First-principles data

* KBr₃ in R-3m, rhombohedral, neutral V_Br defect (4-fold site), 32-atom supercell: r²SCAN avg. 1NN radial relaxation around the defect (+ outward, − inward) -1.397 Å, maximum atomic displacement in the host lattice 1.397 Å
* MgZn₄O₅ in Immm, orthorhombic, Cd_Zn defect (site 1 of 2), sublattice concentration 1/20: evGW0@r²SCAN calculated largest energy gap near the Fermi level 3.326 eV, calculated occupied-unoccupied gap 3.326 eV; vs observed: Zn0.8Mg0.2O (alloy, wurtzite, P63mc): optical gap 3.75 eV (film, 300 K, nominal composition, Mg fraction 0.1725 by EDX, Tauc plot of absorption)
* SrCaAuZn in Amm2, orthorhombic: r²SCAN volume 28.1 A^3/atom
* SrRhGe₂Si in I4mm, tetragonal, neutral V_Sr defect, supercell size: 45 atoms, reference: pure elements: PBEsol E_form 3.91 eV
* MnRhNiGa in F-43m, neutral Ga-on-Ni antisite, 32-atom cell, from the pure elements: r²SCAN E_form 1.16 eV
* FeAl5 in Pmma, (001) surface, 13.9 Å film: r²SCAN E_surf 1.37 J/m2
* FeAlO4 in I41md, neutral Al vacancy, 36-atom cell, from the pure elements: r²SCAN-L (remark: not the ground state; doubtful: it includes the strain energy of another functional's geometry) E_form 11.60 eV
* AgTlO₂(11-20) surface in R-3m, rhombohedral, t_film = 6.9 Å: HSE06 calculated energy band gap 1.08 eV
* AlB2-type YB₂(10-11) surface, t_film = 15.9 Å: HSE06 DOS within ~0.2 eV of E_F 0.224 states/eV per atom
* Co₈Cu in I4/mmm, tetragonal: PBEsol+DMFT highest long-lived on-site d-electron moment in the paramagnetic (PM) phase 0.910 Bohr magnetons, largest instantaneous d-electron local moment 1.658 Bohr magnetons, quasiparticle mass enhancement factor m*/m_b 2.550
* wurtz-stannite Li₂CdGeS₄, neutral Li_Ge defect, 32-atom supercell: LDA net spin magnetisation per cell 0.982 Bohr magnetons, highest spin magnetic moment among all atomic sites 0.191 Bohr magnetons
* MgY₂O₄ in Imma, orthorhombic: r²SCAN cell length a 6.576 Å, lattice constant b 6.681 Å, unit-cell parameter c 8.910 Å
* HfNi₂Si₂ in I4/mmm, tetragonal, K_Hf defect, sublattice concentration 1/5: r²SCAN substitution energy E_sub 4.11 eV
* Cd₄ZnS₅ in I-4, tetragonal, N_S defect (next to 4 Cd), 20% N substitution: r²SCAN cell length a 8.834 Å, unit-cell parameter c 5.667 Å, average bond length at the dopant site (4 nearest neighbors) 2.173 Å, relative change in volume per atom -8.553 %
* U₂N₂Te(101) surface in I4/mmm, tetragonal, t_film = 3.7 Å: PBEsol+SOC total magnetic moment per atom 0.64 μB/atom
* Hf₂PdSi₂ in P4/mbm, tetragonal, Zr_Hf defect, sublattice concentration 1/12: r²SCAN cell length a 6.406 Å, unit-cell parameter c 4.002 Å, average bond length at the dopant site (15 nearest neighbors) 3.042 Å, relative change in volume per atom 0.296 %